First-principles data

| Formula | Space group | Case | Functional | Electron affinity (EA) [eV] |
|---|---|---|---|---|
| monoclinic BaCuSbSe3 | P2_1/m | (010) surface plane, 6.2 Å film | r²SCAN | 3.39 |